DFT results

crystal; symmetry; functional; result
tetragonal La₃Si₆N₁₁; P4bm; r2SCAN with spin–orbit coupling; "valence spin splitting 0.00 meV; conduction spin splitting 0.00 meV"
monoclinic Sr₂ZnBiP; P2₁/m; r2SCAN with spin–orbit coupling; "valence spin splitting 0.00 meV; valence spin splitting coefficient α 0.00 eV Å; conduction spin splitting 0.00 meV; conduction spin splitting coefficient α 0.00 eV Å"
monoclinic K₄P₂O₆·4H₂O; Cc; r2SCAN with spin–orbit coupling; "valence spin splitting 0.00 meV; conduction spin splitting 0.00 meV"
triclinic C₁₈H₁₇BrO₂S; P1̄; r2SCAN with spin–orbit coupling; "valence spin splitting 0.00 meV; valence spin splitting coefficient α 0.00 eV Å; conduction spin splitting 0.00 meV; conduction spin splitting coefficient α 0.00 eV Å"
orthorhombic ordered AgGe₀.₅Si₀.₅Se₂; Pmn2₁; r2SCAN with spin–orbit coupling; "valence spin splitting 46 meV; valence spin splitting coefficient α 1.1 eV Å; conduction spin splitting 0.00 meV"
triclinic C₁₀H₂₄Br₃HgN; P1̄; r2SCAN with spin–orbit coupling; "valence spin splitting 0.00 meV; valence spin splitting coefficient α 0.00 eV Å; conduction spin splitting 0.00 meV; conduction spin splitting coefficient α 0.00 eV Å"
monoclinic CeAgO(AsO₄); C2/c; r2SCAN with spin–orbit coupling; "valence spin splitting 0.00 meV; valence spin splitting coefficient α 0.00 eV Å; conduction spin splitting 0.00 meV; conduction spin splitting coefficient α 0.00 eV Å"
Rb2GeTeSe2; C2/m; r2SCAN with spin–orbit coupling; "valence spin splitting 0.00 meV; valence spin splitting coefficient α 0.00 eV Å; conduction spin splitting 0.00 meV; conduction spin splitting coefficient α 0.00 eV Å"
CuInHfS3; Cmcm; r2SCAN with spin–orbit coupling; "valence spin splitting 0.00 meV; valence spin splitting coefficient α 0.00 eV Å; conduction spin splitting 0.00 meV; conduction spin splitting coefficient α 0.00 eV Å"
triclinic C₁₇H₂₁N; P1̄; r2SCAN with spin–orbit coupling; "valence spin splitting 0.00 meV; valence spin splitting coefficient α 0.00 eV Å; conduction spin splitting 0.00 meV; conduction spin splitting coefficient α 0.00 eV Å"
SrIr4In2Ge4; I-42m; r2SCAN with spin–orbit coupling; "valence spin splitting 21 meV; valence spin splitting coefficient α 0.56 eV Å; conduction spin splitting 34 meV; conduction spin splitting coefficient α 0.46 eV Å"
orthorhombic IrPTe; Pbca; r2SCAN with spin–orbit coupling; "valence spin splitting 0.00 meV; valence spin splitting coefficient α 0.00 eV Å; conduction spin splitting 0.00 meV; conduction spin splitting coefficient α 0.00 eV Å"
C8H24InPSi2; P-1; r2SCAN with spin–orbit coupling; "valence spin splitting 0.00 meV; valence spin splitting coefficient α 0.00 eV Å; conduction spin splitting 0.00 meV; conduction spin splitting coefficient α 0.00 eV Å"
tetragonal BaSrOTe; P4/nmm; r2SCAN with spin–orbit coupling; "valence spin splitting 0.00 meV; valence spin splitting coefficient α 0.00 eV Å; conduction spin splitting 0.00 meV; conduction spin splitting coefficient α 0.00 eV Å"
triclinic Br₃Cl; P1̄; r2SCAN with spin–orbit coupling; "valence spin splitting 0.00 meV; valence spin splitting coefficient α 0.00 eV Å; conduction spin splitting 0.00 meV; conduction spin splitting coefficient α 0.00 eV Å"
orthorhombic AgIO₃; Pbca; r2SCAN with spin–orbit coupling; "valence spin splitting 0.00 meV; valence spin splitting coefficient α 0.00 eV Å; conduction spin splitting 0.00 meV; conduction spin splitting coefficient α 0.00 eV Å"
monoclinic Cs₂Mg₂Te₂Se; C2/m; r2SCAN with spin–orbit coupling; "valence spin splitting 0.00 meV; valence spin splitting coefficient α 0.00 eV Å; conduction spin splitting 0.00 meV; conduction spin splitting coefficient α 0.00 eV Å"
tetragonal Li₆Si₂O₇; P4̄2₁m; r2SCAN with spin–orbit coupling; "valence spin splitting 0.00 meV; conduction spin splitting 0.00 meV"
C10H12Cl2N2Si; C2/c; r2SCAN with spin–orbit coupling; "valence spin splitting 0.00 meV; valence spin splitting coefficient α 0.00 eV Å; conduction spin splitting 0.00 meV; conduction spin splitting coefficient α 0.00 eV Å"
rhombohedral In₆MoO₁₂; R3̄; r2SCAN with spin–orbit coupling; "valence spin splitting 0.00 meV; valence spin splitting coefficient α 0.00 eV Å; conduction spin splitting 0.00 meV; conduction spin splitting coefficient α 0.00 eV Å"
orthorhombic KV₂O₄(IO₃)₃; Ima2; r2SCAN with spin–orbit coupling; "valence spin splitting 5 meV; conduction spin splitting 0.00 meV"
BiAsO3; P21/m; r2SCAN with spin–orbit coupling; "valence spin splitting 0.00 meV; valence spin splitting coefficient α 0.00 eV Å; conduction spin splitting 0.00 meV; conduction spin splitting coefficient α 0.00 eV Å"
Rb3LiTh2S6; C2/m; r2SCAN with spin–orbit coupling; "valence spin splitting 0.00 meV; valence spin splitting coefficient α 0.00 eV Å; conduction spin splitting 0.00 meV; conduction spin splitting coefficient α 0.00 eV Å"
monoclinic RbSnBrCl₂; P2₁/m; r2SCAN with spin–orbit coupling; "valence spin splitting 0.00 meV; valence spin splitting coefficient α 0.00 eV Å; conduction spin splitting 0.00 meV; conduction spin splitting coefficient α 0.00 eV Å"